Simulation summary

the gas-phase dissociative electron attachment e⁻ + Ta(SiMe3)Cl4 → TaCl4⁻ + SiMe3 was studied in r2SCAN-D4//ωB97X-D3(BJ) (remark: not checked against measurements; a ground state's spin is unsure), where its 0 K thermochemical threshold energy equals 0.29 eV.